Within HSE12s, HfPtNiZn (Imm2) is found to have a near-Fermi-level density of states (DOS, window half-width ≈ 0.4 eV) of 0.463 states/eV per atom. monoclinic Nb$_{3}$V$_{2}$Cr (No. 10) was studied in r²SCAN, where its near-Fermi-level density of states (DOS, window half-width ≈ 0.4 eV) equals 1.327 states/eV per atom. monoclinic In$_{3}$GaAsN$_{2}$Sb (No. 8) was studied in r²SCAN, where its near-Fermi-level density of states (DOS, window half-width ≈ 0.4 eV) equals 0.144 states/eV per atom. Within optB88-vdW+U, orthorhombic MgFeO$_{4}$ (No. 30) is found to have a near-Fermi-level density of states (DOS, window half-width ≈ 0.4 eV) of 0.236 states/eV per atom, a spin polarization around the Fermi energy of 56.06 % and a largest local magnetic moment (spin contribution) of 2.627 μB. Within GGA-PBEsol, La2Cu4Zn3Hg (C222) is found to have a near-Fermi-level density of states (DOS, window half-width ≈ 0.4 eV) of 0.627 states/eV per atom, a G$_{VRH}$ of 16.01 GPa, a Young's modulus (Voigt–Reuss–Hill average) of 45.23 GPa, a max. Γ phonon freq. (computed cell) of 219.4 cm^-1, a ΔE$_{mix}$ vs. I4/mmm LaCu$_{2}$Zn$_{2}$ and I4/mmm LaCu$_{2}$Hg$_{2}$ of 3.354 meV/atom and a Voigt-Reuss-Hill Poisson ratio ν$_{VRH}$ of 0.412. hexagonal TiN (No. 194) was studied in HSE, where its near-Fermi-level density of states (DOS, window half-width ≈ 0.4 eV) equals 0.252 states/eV per atom. Within r²SCAN, La3SnO (Pm-3m) is found to have a near-Fermi-level density of states (DOS, window half-width ≈ 0.4 eV) of 0.902 states/eV per atom. MoNbS2Se2 (Amm2) was studied in HSE03, where its near-Fermi-level density of states (DOS, window half-width ≈ 0.4 eV) equals 0.423 states/eV per atom. Within HISS, Ti2Pb (Cmcm) is found to have a near-Fermi-level density of states (DOS, window half-width ≈ 0.4 eV) of 0.494 states/eV per atom. InGa2 (I41/amd) was studied in SCAN+rVV10, where its near-Fermi-level density of states (DOS, window half-width ≈ 0.4 eV) equals 0.409 states/eV per atom. rhombohedral TiIr$_{3}$O$_{8}$ (No. 148) was studied in DFT-LDA, where its near-Fermi-level density of states (DOS, window half-width ≈ 0.4 eV) equals 0.439 states/eV per atom. Within rev-vdW-DF2, monoclinic CuAgBr$_{2}$Cl$_{2}$ (No. 5) (remark: not the ground state) is found to have a near-Fermi-level density of states (DOS, window half-width ≈ 0.4 eV) of 0.663 states/eV per atom and a largest local magnetic moment (spin contribution) of 0.000 μB. Within GGA-PBEsol, tetragonal Ba$_{2}$SrLa$_{3}$Ca$_{6}$ (No. 107) (+3% equibiaxial strain in (110), other strain components zero) is found to have a near-Fermi-level density of states (DOS, window half-width ≈ 0.4 eV) of 1.567 states/eV per atom, an E(ε) − E(0) of 8.544 meV/atom and an average in-plane normal stress (+ tensile, − compressive) of 1.006 GPa. orthorhombic Mg$_{3}$Hf$_{2}$ZrNi$_{6}$ (No. 71) was studied in r²SCAN, where its near-Fermi-level density of states (DOS, window half-width ≈ 0.4 eV) equals 0.675 states/eV per atom, its max. Γ phonon freq. (computed cell) equals 310.3 cm^-1 and its ΔE$_{mix}$ vs. Fm$\bar{3}$m MgZrNi$_{2}$ and Fm$\bar{3}$m MgHfNi$_{2}$ equals 0.531 meV/atom. InBiS2 (C2/m) was studied in DFT-LDA, where its near-Fermi-level density of states (DOS, window half-width ≈ 0.4 eV) equals 0.144 states/eV per atom. orthorhombic Pt$_{3}$Pd$_{3}$Ag$_{3}$InGa$_{2}$ (No. 35) was studied in r²SCAN, where its near-Fermi-level density of states (DOS, window half-width ≈ 0.4 eV) equals 0.275 states/eV per atom, its G$_{VRH}$ equals 45.82 GPa, its Young's modulus (Voigt–Reuss–Hill average) equals 125.0 GPa, its max. Γ phonon freq. (computed cell) equals 211.9 cm^-1, its ΔE$_{mix}$ vs. P4mm PtPdAgGa and P4mm PtPdAgIn equals 21.23 meV/atom and its Voigt-Reuss-Hill Poisson ratio ν$_{VRH}$ equals 0.364. Within rVV10, 1T-TiTe$_{2}$ is found to have a near-Fermi-level density of states (DOS, window half-width ≈ 0.4 eV) of 0.577 states/eV per atom. Within rVV10+SOC, MoAuSe4 (P2/m) is found to have a near-Fermi-level density of states (DOS, window half-width ≈ 0.4 eV) of 0.511 states/eV per atom. Within GGA-PBEsol, cubic Pd$_{2}$Al$_{3}$Sn (No. 224) is found to have a near-Fermi-level density of states (DOS, window half-width ≈ 0.4 eV) of 0.350 states/eV per atom, a G$_{VRH}$ of 40.35 GPa, a Young's modulus (Voigt–Reuss–Hill average) of 108.6 GPa, a max. Γ phonon freq. (computed cell) of 273.2 cm^-1, a Voigt-Reuss-Hill Poisson ratio ν$_{VRH}$ of 0.345 and an aggregate compressional wave velocity V$_{P}$ of 5.222 km/s. Al2Zr2O7 (Fd-3m) was studied in GGA-PBEsol, where its near-Fermi-level density of states (DOS, window half-width ≈ 0.4 eV) equals 0.251 states/eV per atom. Within r²SCAN, rhombohedral In$_{3}$B$_{4}$P$_{4}$As$_{3}$ (No. 160) is found to have a near-Fermi-level density of states (DOS, window half-width ≈ 0.4 eV) of 0.172 states/eV per atom. Pd3TeS5 (Cm) was studied in SCAN+rVV10, where its near-Fermi-level density of states (DOS, window half-width ≈ 0.4 eV) equals 0.293 states/eV per atom. Within GGA-PBEsol, orthorhombic Ba$_{2}$Al$_{3}$NiGe$_{4}$ (No. 21) is found to have a near-Fermi-level density of states (DOS, window half-width ≈ 0.4 eV) of 0.449 states/eV per atom and a max. Γ phonon freq. (computed cell) of 301.8 cm^-1. PtPd2Zn (Pmmm) (on the lattice of PtPd2Al) was studied in HISS, where its near-Fermi-level density of states (DOS, window half-width ≈ 0.4 eV) equals 0.559 states/eV per atom. Within r²SCAN, monoclinic Ga$_{2}$Al$_{3}$BN$_{2}$As$_{4}$ (No. 8) is found to have a near-Fermi-level density of states (DOS, window half-width ≈ 0.4 eV) of 0.066 states/eV per atom. Within r²SCAN+SOC, 9R-BaRuO$_{3}$ (+1.6% uniaxial deformation along [0001]) is found to have a near-Fermi-level density of states (DOS, window half-width ≈ 0.4 eV) of 0.578 states/eV per atom, an E(ε) − E(0) of 2.441 meV/atom and a uniaxial stress σ (positive in tension) of 3.511 GPa. WTa3Se4Te4 (P3m1) was studied in DFT-LDA, where its near-Fermi-level density of states (DOS, window half-width ≈ 0.4 eV) equals 0.643 states/eV per atom. Within mBEEF, orthorhombic LaTi$_{2}$PdRh (No. 42) is found to have a near-Fermi-level density of states (DOS, window half-width ≈ 0.4 eV) of 0.856 states/eV per atom and a ΔE$_{mix}$ vs. I4/mmm LaTi$_{2}$Rh$_{2}$ and I4/mmm LaTi$_{2}$Pd$_{2}$ of -15.22 meV/atom. TiPd3Zn2 (P4/mmm) was studied in optB86b-vdW+SOC, where its near-Fermi-level density of states (DOS, window half-width ≈ 0.4 eV) equals 0.544 states/eV per atom, its largest local magnetic moment (spin contribution) equals 0.319 μB and its largest orbital moment magnitude on any atom equals 0.002 μB. Within mTASK, trigonal Nb$_{2}$V$_{2}$Au$_{3}$ (No. 156) (remark: not the ground state; doubtful) is found to have a near-Fermi-level density of states (DOS, window half-width ≈ 0.4 eV) of 0.826 states/eV per atom, a spin polarization around the Fermi energy of 7.45 % and a largest local magnetic moment (spin contribution) of 2.720 μB. tetragonal V$_{8}$MoWAl$_{2}$ (No. 139) was studied in r²SCAN+SOC, where its near-Fermi-level density of states (DOS, window half-width ≈ 0.4 eV) equals 0.911 states/eV per atom and its ΔE$_{mix}$ vs. P4/mmm V$_{4}$MoAl and P4/mmm V$_{4}$WAl equals 1.115 meV/atom. monoclinic Pd$_{3}$Ag$_{2}$Sn (No. 10) was studied in DFT-LDA, where its near-Fermi-level density of states (DOS, window half-width ≈ 0.4 eV) equals 0.291 states/eV per atom.